formula & system & method & remark & result \\
\hline
otherwise clean Si$_{0.5}$Ge$_{0.5}$(001)-(2×1) coherently strained to Si (−2.0% strain) & reaction SiH2CH3* → SiH2* + CH3* (decomposition of an adsorbed fragment; the group's CH3 moves to a surface Si atom that is two bonds from its site, and its Si atom bonds to a surface Ge atom that is two bonds from its site) at the two atoms of one dimer (Si-SiH2CH3 and Si-H), A = 2.36 nm² per surface cell & rev-vdW-DF2//r2SCAN+rVV10 & not checked against measurements; a state with two lone dangling bonds may have a lower, spin-polarized form; one random arrangement of the alloy; the reference surface relaxed to a lower form & reaction energy 0.26 eV \\
elementary step cyclo[C(CH$_2$)CCCHCH(O)]* → cyclo[C(CH)CCCHCH(O)]* + H* on the Ir(100) surface & - & optB88-vdW//rev-vdW-DF2 & not checked against measurements & reaction energy at infinite separation of the adsorbed species 0.34 eV \\
step HCOOH* → HCO* + OH* on the (321) surface of molybdenum precovered with 1.2 PhEt per nm² & 1.67 nm² cell, PhEt: ethylbenzene & optB88-vdW//rev-vdW-DF2 & not checked against measurements & reaction energy at infinite separation of the adsorbed species -1.76 eV \\
the reaction Si3H8* → SiH3SiHSiH3* + H* on Ni/Si-terminated NiSi(111) precovered with 1.9 (EtCp) per nm² & 1.54 nm² cell & rev-vdW-DF2 & not checked against measurements & reaction energy at infinite separation of the adsorbed species -1.31 eV \\